CuGe2As3 [Cc], (001) surface by r²SCAN+rVV10 => γ_surf 0.8 J/m2
Pt(100) contact to HfS2 monolayer by r²SCAN+rVV10 with HSE06 band edges (remark: the sheet didn't stay whole; this method failed a lab check: a barrier's change between two contacts, against spectra) => Schottky barrier Φ_n 0.726 eV, Schottky barrier Φ_p 1.33 eV
Fd-3m Gd2Ti2O7(110) on Fd-3m ZnAl2S4(110) by r²SCAN+rVV10 => work of separation (WoS) 0.835 J/m2, minimum atom–atom distance between film and substrate 1.80 Å, potential step due to the interface dipole -2.05 eV
Ta/Ga2AsP(001) Schottky junction by r²SCAN with HSE06 band edges (remark: this method failed a lab check: a barrier's change between two contacts on one III–V crystal; this method failed a lab check: a barrier's change between two nitrides or other such compounds on Si or Ge) => Schottky barrier Φ_n 1.12 eV, Schottky barrier Φ_p 0.690 eV
film of hexagonal MoTe2(0001) on orthorhombic MgTe2O5(010) by r²SCAN+rVV10 => work of separation (WoS) 0.348 J/m2, minimum atom–atom distance between film and substrate 3.16 Å, potential step due to the interface dipole -0.202 eV
face-centered cubic Pt(110)/M'-type GdTaO4(001) Schottky contact by r²SCAN+rVV10 with HSE06 band edges (remark: this method failed a lab check: a barrier's change between two metals on one substrate; 4f levels left out) => Schottky barrier Φ_n 2.16 eV, Schottky barrier Φ_p 3.44 eV
film of monoclinic LaNbO4(110) on orthorhombic RuAs2(001) by r²SCAN+rVV10 => work of separation (WoS) 0.917 J/m2, minimum atom–atom distance between film and substrate 2.10 Å, potential step due to the interface dipole -1.63 eV
Cu(100) contact to MoS2 monolayer by r²SCAN+rVV10 => unrelaxed interfacial cleavage energy 1.09 J/m2, interfacial separation d_int 2.24 Å, work function Φ of the contact 4.68 eV, vacuum level shift on adding the 2D layer 0.109 eV
hexagonal YCu5(10-10)/cubic ZnS(110) Schottky contact by r²SCAN+rVV10 with HSE06 band edges (remark: this method failed a lab check: a barrier's change between two metals on one substrate) => Schottky barrier Φ_n 1.02 eV, Schottky barrier Φ_p 2.39 eV
SnSe(010) (Cmcm)/orthorhombic Ba2PdF6(100) heterojunction by r²SCAN+rVV10 with HSE06 band edges => VBO (film − the substrate) 3.02 eV, CBO (film − the substrate) -0.517 eV
film of 3C-Ag(111) on rhombohedral MgCN2(01-12) by r²SCAN+rVV10 (remark: this method failed a lab check: work of separation) => work of separation (WoS) 0.580 J/m2
film of hexagonal InGaO3(11-20) on tetragonal AgLaOS(001) by r²SCAN+rVV10 => work of separation (WoS) 1.27 J/m2, minimum atom–atom distance between film and substrate 2.27 Å, potential step due to the interface dipole 0.282 eV
film of t-HfO2(100) on cubic pyrochlore Ca2Ta2O7(110), coincidence cell 3 by r²SCAN+rVV10 => work of separation (WoS) 2.00 J/m2, minimum atom–atom distance between film and substrate 1.94 Å, potential step due to the interface dipole -0.880 eV
film of C49 HfGe2(010) on B1 CdO(100) by r²SCAN+rVV10 => minimum atom–atom distance between film and substrate 1.94 Å, potential step due to the interface dipole 0.139 eV
P42/mnm MgH2(100) on P42/mnm SnO2(110) by r²SCAN+rVV10 => work of separation (WoS) 1.67 J/m2, minimum atom–atom distance between film and substrate 1.77 Å, potential step due to the interface dipole -0.672 eV
Pnma NdRhO3(100) on R-3c Al2O3(11-23) by r²SCAN+rVV10 => work of separation (WoS) 1.97 J/m2, minimum atom–atom distance between film and substrate 1.75 Å, potential step due to the interface dipole -0.534 eV